NaCd3 [Pm-3m] by DFT-PBEsol -> lowest optical phonon at the zone centre (negative if imaginary) 71.00 cm⁻¹
HfSe₄Sn, free-standing 2D crystal, with the lattice vectors of HfSnS₄ by DFT (r2SCAN) -> lowest optical phonon at the zone centre (negative if imaginary) 43.19 cm⁻¹
tetragonal Mg₂O₃Zn [#139], -1.6% uniaxial strain parallel to [100] by rigid-ion Morse (force field) -> lowest optical phonon at the zone centre (negative if imaginary) 169.5 cm⁻¹
ZnAl2SnO6 [P-3m1], +2% biaxial strain in the (0001) plane, other dimensions held by PBE+D3(BJ) -> lowest optical phonon at the zone centre (negative if imaginary) 41.54 cm⁻¹
orthorhombic BrClIKPb [#47] by PET-MAD-S 1.6 (machine-learned potential) -> lowest optical phonon at the zone centre (negative if imaginary) -66.03 cm⁻¹
B20 CoSi [#198], -1% uniaxial strain parallel to [001] by GFN1-xTB (tight binding) -> lowest optical phonon at the zone centre (negative if imaginary) 166.6 cm⁻¹
Sr2HfSnO6 [Fm-3m], at 4 GPa by DFT-PBE -> lowest optical phonon at the zone centre (negative if imaginary) -169.7 cm⁻¹
tetragonal Al₂Mo [#123] by EAM (force field) -> lowest optical phonon at the zone centre (negative if imaginary) -54.15 cm⁻¹
SrCaHf2O6 [I-42m] by SevenNet-l3i5 (machine-learned potential) -> lowest optical phonon at the zone centre (negative if imaginary) -129.5 cm⁻¹
hexagonal CoGe₂Mn₂Rh [#187] by PET-OMat-S (machine-learned potential) -> lowest optical phonon at the zone centre (negative if imaginary) 74.87 cm⁻¹
trigonal Al₂As₃Ga [#156] by DFT-PBEsol -> lowest optical phonon at the zone centre (negative if imaginary) 60.40 cm⁻¹
BaAlGe [P-6m2] by PET-OMAD-S (machine-learned potential) -> lowest optical phonon at the zone centre (negative if imaginary) 40.17 cm⁻¹
tetragonal HfO₄Zr [#115] by DFT-PBE -> lowest optical phonon at the zone centre (negative if imaginary) 72.94 cm⁻¹
hexagonal CW, with the lattice vectors of WN by PET-OMAD-S (machine-learned potential) -> lowest optical phonon at the zone centre (negative if imaginary) 635.7 cm⁻¹
hexagonal Cl₂IK₃ [#187], at a pressure of 6 GPa by DFT (LDA) -> lowest optical phonon at the zone centre (negative if imaginary) 79.17 cm⁻¹, mean electronic relative permittivity 3.092
InGa3B2Sb6 [P3m1] by PET-OMAD-S (machine-learned potential) -> lowest optical phonon at the zone centre (negative if imaginary) 24.93 cm⁻¹